Calculated properties

Task: estimate the r2SCAN result for C14 Laves phase Mg2Yb.
Answer: average volume of ytterbium atoms by Bader partitioning 24.0 Å³ and average volume of magnesium atoms by Bader partitioning 28.2 Å³

Task: estimate the r2SCAN result for Au5GeMg (P4/mmm, no. 123).
Answer: average volume of magnesium atoms by Bader partitioning 5.7 Å³, average volume of gold atoms by Bader partitioning 21.7 Å³ and average volume of germanium atoms by Bader partitioning 13.9 Å³

Task: estimate the r2SCAN+rVV10 result for C6H4HgN4S2 (C2/c, no. 15).
Answer: average volume of mercury atoms by Bader partitioning 20.2 Å³, average volume of carbon atoms by Bader partitioning 9.9 Å³, average volume of nitrogen atoms by Bader partitioning 16.4 Å³, average volume of hydrogen atoms by Bader partitioning 6.1 Å³ and average volume of sulfur atoms by Bader partitioning 27.6 Å³

Q: What does r2SCAN give for Os2Tm (P6_3/mmc, no. 194)?
A: The average volume of thulium atoms by Bader partitioning is 13.7 Å³ and the average volume of osmium atoms by Bader partitioning is 19.3 Å³.

Task: estimate the r2SCAN+U result for CuF4Pd (Pnc2, no. 30).
Answer: average volume of copper atoms by Bader partitioning 8.8 Å³, average volume of palladium atoms by Bader partitioning 14.9 Å³ and average volume of fluorine atoms by Bader partitioning 12.8 Å³

Q: What does r2SCAN+rVV10 give for H2LuNO5 (P2_1, no. 4)?
A: The average volume of lutetium atoms by Bader partitioning is 11.4 Å³, the average volume of nitrogen atoms by Bader partitioning is 5.1 Å³, the average volume of hydrogen atoms by Bader partitioning is 2.1 Å³ and the average volume of oxygen atoms by Bader partitioning is 12.5 Å³.

Task: estimate the r2SCAN result for LaMg2Zn3 (P6/mmm).
Answer: average volume of lanthanum atoms by Bader partitioning 26.6 Å³, average volume of magnesium atoms by Bader partitioning 6.8 Å³ and average volume of zinc atoms by Bader partitioning 27.3 Å³

Q: What does r2SCAN give for La6RhO12 (R-3)?
A: The average volume of lanthanum atoms by Bader partitioning is 18.9 Å³, the average volume of rhodium atoms by Bader partitioning is 10.2 Å³ and the average volume of oxygen atoms by Bader partitioning is 15.0 Å³.

Task: estimate the r2SCAN result for AlFe8TaZr2 (R3m, no. 160).
Answer: average volume of zirconium atoms by Bader partitioning 13.5 Å³, average volume of tantalum atoms by Bader partitioning 16.5 Å³, average volume of iron atoms by Bader partitioning 13.9 Å³ and average volume of aluminum atoms by Bader partitioning 12.6 Å³

Q: What does r2SCAN+rVV10 give for C12H24Cl2CuN4O18Sr2 (P-1, no. 2)?
A: The average volume of chlorine atoms by Bader partitioning is 30.5 Å³.

Q: What does r2SCAN give for AgIr2Y4 (R-3m, no. 166)?
A: The average volume of yttrium atoms by Bader partitioning is 16.5 Å³, the average volume of iridium atoms by Bader partitioning is 36.9 Å³ and the average volume of silver atoms by Bader partitioning is 23.7 Å³.

Task: estimate the r2SCAN+rVV10 result for C8H8Cl2CoN2S2 (C2/c, no. 15).
Answer: average volume of nitrogen atoms by Bader partitioning 17.0 Å³, average volume of hydrogen atoms by Bader partitioning 4.4 Å³, average volume of cobalt atoms by Bader partitioning 12.4 Å³, average volume of carbon atoms by Bader partitioning 9.7 Å³, average volume of sulfur atoms by Bader partitioning 25.6 Å³ and average volume of chlorine atoms by Bader partitioning 33.7 Å³